When a single V adatom on the Cu(110) surface is calculated with r2SCAN+rVV10 (remark: the adatom is metastable, as it's lower once it enters or rearranges the surface), the d_min(adatom–Cu) at the lowest-energy adsorption site is 2.51 Å, the zad − z_top(clean) at the lowest-energy site is 1.31 Å, the net atomic charge from Bader analysis at the most stable site is 0.77 e and the unsigned Hirshfeld spin moment of the adatom in its ground-state adsorption site is 3.04 Bohr magnetons.